Compound; Case; Theory; Remark; C 1s BE shift vs. the same atom without the defect [eV]
model 3 of SiO2 on polar 4H-SiC surfaces; "C atom (bonded to 3 Si at 1.80 Å; 0.0 Å from the defect's centre; 0.7 Å into the 4H-SiC from the interface at the C face (000-1) of 4H-SiC) at a C dangling bond (backed by three Si) (charge -1; 0.7 Å into the 4H-SiC from the interface at the C face (000-1) of 4H-SiC) in a stack"; HSE06 ΔSCF; "atoms' shifts narrowly missed their lab check; one small model of the interface"; -2.45